According to r²SCAN+rVV10, the reaction O-H* + Ru(tmm)(CO)3 → O-Ru(CO)3(tmm·H)* (Ru(tmm)(CO)3 = tricarbonyl(trimethylenemethane)ruthenium) on hydroxylated m-ZrO<sub>2</sub>(-111) with 4.5 bridging OH/nm² (supercell area of 1.33 nm²) (remark: this method missed its lab check on barriers; a lower path may exist) has a barrier height measured from the adsorbed state of 1.01 eV and an E<sub>TS</sub> − E(separated reactants) of 0.22 eV.

According to HSE06 hybrid DFT, fluorine substituting for oxygen in amorphous InGaZnO<sub>4</sub> with a low density of 5.53 g/cm³ (in place of an O atom that had two Zn neighbors at 1.84 and 1.87 Å and one In neighbor at 2.11 Å) (remark: a learned potential made the glass; not checked against measurements; one site in one model; may include the glass's own relaxation; the ion has left its site, so it's more like an interstitial near a neutral vacancy; includes a lasting rearrangement of the glass) has an E<sub>CBM</sub> - E(-1/+1) of -0.60 eV.